DFT results

[r²SCAN with HSE06 band edges] ScZn12 on 6H-SiC(0001) (remark: this method failed its lab check): n-type Schottky barrier height = 1.34 eV, p-type Schottky barrier height = 1.57 eV
[r²SCAN+rVV10 with HSE06 band edges] hexagonal NbN(10-11)/zircon-type TaBO4(100) interface (remark: this method failed a lab check: a barrier's change between two metals on one substrate): n-type Schottky barrier height = 1.20 eV, p-type Schottky barrier height = 4.10 eV